DFT results

r2SCAN meta-GGA gives Ba<sub>5</sub>(AsO<sub>4</sub>)<sub>3</sub>Cl apatite a VB1–VB2 splitting of 0.00 eV.
r2SCAN meta-GGA gives SrCaNF (R3m) an electron DOS effective mass of 0.40 m₀, a conduction-band effective DOS at 300 K of 6.4e+18 cm⁻³, a gap to the next-higher conduction band of 2.08 eV, a valence-band hole effective mass of 5.8 m₀, a m*<sub>DOS</sub>,h of 32 m₀ and an effective valence band density of states (300 K) of 4.6e+21 cm⁻³.
r2SCAN+rVV10 gives Tl2PdI4 (P4/mmm) a NN Pd–I separation of 2.63 Å and a NN Tl–I separation of 3.57 Å.
r2SCAN+rVV10 predicts that K3SmAc2S6 (C2/m) (remark: 4f levels left out) has a distance to the convex hull of 12 meV per atom, a volumetric mass density of 4.31 g cm⁻³ and an energy of formation including the spin-orbit interaction of -2.162 eV/atom.
r2SCAN meta-GGA predicts that NaPdIO<sub>6</sub> (P-31c) has an electron effective mass m* of 5.00 m₀.
r2SCAN meta-GGA predicts that Rh<sub>2</sub>WGa (P4/mmm) has an unscreened Drude ħω_p of 5.48 eV, a lowest plasmon energy of 13.67 eV, a solar absorptivity of the opaque material of 40 %, a daylight transmittance of a 10 nm film of 16 %, a hyperbolic window width of 0.00 eV and an average interband ε₂ between 800 and 2500 nm of 29.
r2SCAN meta-GGA predicts that Cs<sub>2</sub>K<sub>2</sub>NaReO<sub>6</sub> (C2/m) has a formation energy per atom of -1.79 eV/atom.
r2SCAN meta-GGA predicts that RbHgZnF<sub>6</sub> (C2/m) has a 4p orbital population per Rb atom (occupied states) of 6.0, a Rb 4p-band center vs. E<sub>F</sub> (occupied states) of -8.34 eV, a 5d orbital population per Hg atom (occupied states) of 9.7, a Hg 5d-band center vs. E<sub>F</sub> (occupied states) of -4.69 eV, a 3d orbital population per Zn atom (occupied states) of 9.8 and a Zn 3d-band center vs. E<sub>F</sub> (occupied states) of -3.85 eV.
r2SCAN meta-GGA gives MgRuO4 (P2/c) a calculated E<sub>g</sub> of 0.21 eV.
r2SCAN meta-GGA predicts that SrCuGa (P2<sub>1</sub>3) has an absorption cross section per unit volume of a small sphere in water from 400 to 700 nm of 23 μm²/μm³ and an absorption cross section per unit volume of a small sphere in water from 700 to 1350 nm of 4.8 μm²/μm³.
r2SCAN meta-GGA gives Mg14CrBi (Amm2) a mean atoms-in-molecules (AIM) charge on Cr of -2.86 e and a mean atoms-in-molecules (AIM) charge on Bi of -2.28 e.
r2SCAN meta-GGA predicts that Y<sub>5</sub>Mg<sub>4</sub>Hf (P4/mmm) has a spontaneous magnetization of 0.031 T and an electron spin polarisation at ε<sub>F</sub> of 14 %.
r2SCAN+rVV10 gives Ba2EuI6 (P-62m) a NN Eu–I separation of 3.35 Å and a NN Ba–I separation of 3.49 Å.
r2SCAN meta-GGA predicts that Ti<sub>2</sub>Fe<sub>3</sub>Ga (P6<sub>3</sub>/mmc) has a formation energy per atom of -0.32 eV/atom.
r2SCAN meta-GGA gives Sr<sub>2</sub>Ag<sub>12</sub>In<sub>5</sub> (R-3m) a 4d orbital population per Ag atom (occupied states) of 9.8, an Ag 4d-band center vs. E<sub>F</sub> (occupied states) of -4.94 eV, a 5s orbital population per In atom (occupied states) of 1.2, an In 5s-band center vs. E<sub>F</sub> (occupied states) of -5.95 eV, a 5p orbital population per In atom (occupied states) of 2.6 and an In 5p-band center vs. E<sub>F</sub> (occupied states) of -3.13 eV.
r2SCAN+rVV10 predicts that K3Br2F (Pnma) has a calculated E<sub>g</sub> of 4.98 eV.